{"compound": "monoclinic Sc₂InAlGa₂N₆", "space_group": "Pm", "method": "r2SCAN", "highest zone-center phonon frequency of the computed cell [cm⁻¹]": 687.7, "formation energy referenced to the Pm phases of Sc₂InGa₃N₆ and Sc₂InAl₃N₆ [meV atom⁻¹]": 8.269}
{"compound": "monoclinic ordered W₀.₅Mo₀.₅S₂", "space_group": "Cm", "method": "HSE06+D3(BJ)", "highest zone-center phonon frequency of the computed cell [cm⁻¹]": 486.4}
{"compound": "Ru2As3Bi", "space_group": "Pm", "method": "PET-OMAD-S (machine-learned potential)", "highest zone-center phonon frequency of the computed cell [cm⁻¹]": 298.4}
{"compound": "A15 Mo₃Ge", "method": "r2SCAN", "highest zone-center phonon frequency of the computed cell [cm⁻¹]": 262.0}
{"compound": "orthorhombic LuCoC₂", "space_group": "Amm2", "method": "MACE-MPA-0 (machine-learned potential)", "highest zone-center phonon frequency of the computed cell [cm⁻¹]": 1283}
{"compound": "Si3GeO8", "space_group": "Cc", "method": "PBEsol", "highest zone-center phonon frequency of the computed cell [cm⁻¹]": 1157, "formation energy referenced to the C2/c phases of SiO₂ and GeO₂ [meV atom⁻¹]": 7.497}
{"compound": "Zn2SnGe2O8", "space_group": "C2/m", "method": "PBEsol", "highest zone-center phonon frequency of the computed cell [cm⁻¹]": 705.0}
{"compound": "tetragonal B₂SbAs", "space_group": "P4̄m2", "method": "r2SCAN", "highest zone-center phonon frequency of the computed cell [cm⁻¹]": 709.0, "formation energy referenced to the F4̄3m phases of BAs and BSb [meV atom⁻¹]": 70.22}